Simulation summary

* Si [#206], -1.5% biaxial strain parallel to (001): PBE total energy per atom referenced to zero strain 4.914 meV atom⁻¹, average in-plane stress (tensile positive) -2.786 GPa
* MnSe [#194]: PBEsol (remark: not the ground state) volumetric mass density 6.354 g cm⁻³, ⟨d$_{NN}$⟩ 2.600 Å, cell length a 3.771 Å, average distance from the Mn site to its 8 nearest neighbors 2.660 Å [experimental value: a = 3.87, c = 6.3 Å (NiAs type, powder, 4.2 K, neutron diffraction); MnSe (Fm-3m): density 5.55 g/cm³ (288 K)]
* NbWO$_4$ [#65], +3% biaxial strain parallel to (001): PBE cell length a 7.247 Å, b-axis lattice constant 7.308 Å, lattice parameter c 2.742 Å, volumetric mass density 7.790 g cm⁻³, ⟨d$_{NN}$⟩ 2.045 Å, distance from niobium to the closest atom in its first coordination shell 2.117 Å
* ordered Ta$_{0.5}$Nb$_{0.5}$WO$_4$ [#35], +1% biaxial strain parallel to (010): PET-OMat-S (machine-learned potential) (remark: doubtful: it relaxed to a cell whose proportions differ from the given one's by over 8%) average volume per atom 12.8 A^3/atom
* Cd3Zn3S5Se [P3m1], +3% uniaxial strain along [11-20], other dimensions held: LDA calculated band gap E$_g$ 0.93 eV
* ordered PbGe$_{1.5}$Si$_{1.5}$ [#8], lattice fixed to that of Sn$_2$Ge$_3$Si$_3$: PBEsol calculated band gap E$_g$ 0.00 eV
* ScCl3 [R-3], +1.5% biaxial strain in the (0001) plane: HSE06+D3(BJ) calculated band gap E$_g$ 5.19 eV
* ordered Hf$_{0.4}$Zr$_{0.6}$O$_2$ [#166], -3% [0001] uniaxial strain: PBE m$_e$* 0.91 mₑ
* ordered Ge$_{0.9375}$Si$_{0.0625}$ [#156], +1.2% biaxial strain parallel to (0001): PBE (remark: doubtful) total energy per atom referenced to zero strain 3.009 meV atom⁻¹
* tetragonal WSi$_2$ [#139]: optB88-vdW D(E) averaged from about 0.2 eV below to about 0.2 eV above E$_F$ 0.088 states/eV per atom
* Rb2NbPAs [Immm]: SevenNet-0 (machine-learned potential) incompressibility 36 GPa
* V3Mn3Sn2 [Amm2], +1.6% biaxial strain in the (001) plane, other dimensions held: SevenNet-l3i5 (machine-learned potential) total energy per atom referenced to zero strain 6.452 meV atom⁻¹, average in-plane stress (tensile positive) 4.165 GPa